Ag3AuIn4Sn4 in P-43m, no. 215; MACE-MPA-0 (machine-learned potential); compression modulus 51 GPa
Zr3NbFe4P4 in Pm; DFT-r2SCAN; compression modulus 222 GPa
RhZnBi4 in P4/mmm, no. 123; DFT-r2SCAN; compression modulus 69 GPa
LaPt3B in P4mm; SevenNet-0 (machine-learned potential); compression modulus 157 GPa
K5AuP2 in R-3m, no. 166; PET-OMat-S (machine-learned potential); compression modulus 20 GPa
YbPd2Pt in P4/mmm, no. 123; DFT-PBEsol; compression modulus 157 GPa
CoIrPt4Al8 in C2/m, no. 12; MACE-MPA-0 (machine-learned potential); compression modulus 169 GPa
Ba3In2Bi3Sb in Cm, no. 8; MACE-MPA-0 (machine-learned potential); compression modulus 24 GPa
Sc5AsSe4 in Immm, no. 71; DFT-PBEsol; compression modulus 91 GPa
BeCd3Te2Se2 in Cmm2; DFT-HSE06; compression modulus 50 GPa
ScAsO3 in R3m, no. 160; DFT-r2SCAN; compression modulus 93 GPa
ordered BaSe0.25Te0.75 in Cmmm, no. 65; DFT-r2SCAN; compression modulus 32 GPa
Zr2PdPt3Si4 in C222, no. 21; MACE-MPA-0 (machine-learned potential); compression modulus 180 GPa
HfZrTi6Mn4 in I4/mmm, no. 139; DFT-PBEsol; compression modulus 149 GPa
CsICl6 in R-3m; PET-OMat-S (machine-learned potential); compression modulus 5 GPa
RuSn2 in I4/mcm, no. 140; DFT-HSE06; compression modulus 141 GPa